First-principles data

Compound, Space group, Method, Bulk modulus [GPa]
SrNb6Sn6, P6/mmm, r2SCAN, 115
Ti2NbN3 (titanium niobium nitride), "Immm, No. 71", r2SCAN, 306
Sc2ZrB6, P6/mmm, r2SCAN, 212
La4B2CI5, C2/m, r2SCAN+rVV10, 28
MgSnTe2 (magnesium tin telluride), "P3m1, No. 156", r2SCAN+rVV10, 36
V-Ni-Rh compound V6NiRh, "Pm-3, No. 200", r2SCAN, 224
O1-nickel dioxide, "P-3m1, No. 164", r2SCAN+U+rVV10, 85
K-Cd-Pb compound K2CdPb, "Cmcm, No. 63", r2SCAN, 14
Hf2TiTaN (hafnium titanium tantalum nitride), "P4/mmm, No. 123", r2SCAN, 179
CdBeSe2 (cadmium beryllium selenide), "I-42d, No. 122", r2SCAN, 64
Ni8GeAs2, "C2/m, No. 12", r2SCAN, 184
RuIrTe4 (ruthenium iridium telluride), "P2/m, No. 10", r2SCAN, 114